{"compound": "Ruddlesden-Popper strontium orthotitanate (001)", "method": "DD-RSH-CAM, with the vacuum from r²SCAN", "ionisation energy by DD-RSH-CAM [eV]": 5.37, "electron affinity by DD-RSH-CAM [eV]": 0.54}